Ir3PtSi4Zr2 (P-4m2, no. 115), neutral antisite zirconium on the iridium sublattice (Zr_Ir) (4-fold site), 40-atom cell, from the pure elements / r²SCAN / formation enthalpy 1.50 eV
Si3Ti2V (Amm2, no. 38), neutral silicon vacancy (Vac_Si) (site 2 of 3), 36-atom cell, from the pure elements / r²SCAN+D3(BJ)-ATM / formation enthalpy 2.14 eV
Mg5AgSn4 (P4/mmm), neutral Mg-on-Sn antisite (site 1 of 2), 40-atom cell, from the pure elements / PBEsol+D3(BJ) (remark: doubtful: it includes the strain energy of another functional's geometry) / formation enthalpy 0.31 eV
Bi2PtSr6 (P-62m, no. 189), neutral antisite platinum on the bismuth sublattice (Pt_Bi), 27-atom cell, from the pure elements / PBEsol / formation enthalpy 0.93 eV
PbSr3Te4 (P4/mmm, no. 123), neutral interstitial strontium (Sr_i), 32-atom cell, from the pure elements / PBEsol / formation enthalpy -0.39 eV
IrLi2Si3 (P63/mmc, no. 194), neutral antisite silicon on the lithium sublattice (Si_Li), 36-atom cell, from the pure elements / MS-PBEl (remark: doubtful: it includes the strain energy of another functional's geometry) / formation enthalpy 1.66 eV
ordered TaAs0.4P0.6 (P-6m2, no. 187), neutral antisite phosphorus on the arsenic sublattice (P_As), 30-atom cell, from the pure elements / PET-MAD-S 1.6 (machine-learned potential) / formation enthalpy -0.68 eV
As2Ga2InP (P3m1, no. 156), neutral interstitial gallium (Ga_i), 36-atom cell, from the pure elements / SCAN+rVV10 (remark: doubtful: it includes the strain energy of another functional's geometry) / formation enthalpy 2.37 eV
Al3B2Ru4 (P4/mmm, no. 123), neutral boron vacancy (V_B), 36-atom cell, from the pure elements / BEEF-vdW (remark: doubtful: it includes the strain energy of another functional's geometry) / formation enthalpy 1.38 eV
F2HLi (P63/mmc, no. 194), neutral lithium vacancy (V_Li), 32-atom cell, from the pure elements / r²SCAN / formation enthalpy 8.01 eV
Ga3NiSn2Y3 (P31m, no. 157), neutral antisite yttrium on the gallium sublattice (Y_Ga), 27-atom cell, from the pure elements / PBEsol / formation enthalpy 0.61 eV
Pt4SSe9V (P3m1, no. 156), neutral platinum vacancy (Vac_Pt) (site 3 of 4), 45-atom cell, from the pure elements / rMS-RPBEl (remark: doubtful: it includes the strain energy of another functional's geometry) / formation enthalpy 3.02 eV